First-principles data

Compound & Symmetry & Functional & Vibrational free energy at 50 K [meV atom⁻¹] & Vibrational free energy at 100 K [meV atom⁻¹] & Vibrational free energy at 200 K [meV atom⁻¹] & Vibrational free energy at 298 K [meV atom⁻¹] & Vibrational free energy at 600 K [meV atom⁻¹] & Vibrational free energy at 1000 K [meV atom⁻¹] \\
\hline
Ba2SiO4 & P21/m & r2SCAN & 65 & 62 & 48 & 26 & -78 & -270 \\